First-principles data

PBEsol+D3(BJ) predicts that Na2Pb2Cl3I3 [P-4m2, #115] (at 1 GPa) has a harmonic average of the effective mass of holes over crystal directions of 0.569 mₑ.
DFT-LDA predicts that a sheet of ZnSiSe3 has a ΔEf of -0.3 eV/atom.
PET-MAD-S 1.6 (machine-learned potential) gives Hf3Mo3CN5 [P2/m] (remark: without LO-TO splitting) a highest phonon wavenumber at q = 0 (without LO–TO splitting) of 703 cm^-1.
PBE+D3(BJ) gives Hf4Se3S5 [P3m1] a calculated bandgap energy of 0.6 eV.
DFT (PBEsol) predicts that Pb2SnRuO6 [P4/mmm, #123] (at 12 GPa) has a total magnetic moment per atom of 0.1 μB per atom.
mBJ gives TiWO5 [C2, #5] (remark: doubtful) a me* of 2.14 mₑ.
DFT (PBE) gives ZrSn3S8 [R-3m] (+0.75% biaxial strain in the (0001) plane) an out-of-plane strain normal to (0001) of -0.342 %.
DFT (PBEsol) gives ordered AlP0.5Sb0.5 [R3m, #160] (biaxial ε∥ = +2%, (0001) plane) an atomic volume of 25 A^3/atom.
DFT (PBE) predicts that CuZr [Cm, #8] has an atomic volume of 18 A^3/atom.
DFT-LDA predicts that VN [P63/mmc, #194] (biaxial ε∥ = +1%, (0001) plane) has a mean density of states in a window of roughly ±0.2 eV centred on EF of 0.426 states/eV per atom and a Fermi velocity averaged over the Fermi surface of 2.887 10⁵ m/s.
DFT (PBEsol) gives Cd4S2SeTe [C2/m] a mean density of states in a window of roughly ±0.2 eV centred on EF of 0.171 states/eV per atom.
DFT (PBEsol) predicts that Rb3GaO3 [C2/m, #12] has a volumetric mass density of 4.489 g cm⁻³, a mean nearest-neighbour distance of 2.252 Å, a cell length a of 7.365 Å, a b of 11.43 Å, a cell parameter along the c axis of 6.763 Å and a lattice angle β of the conventional cell of 103.5 °.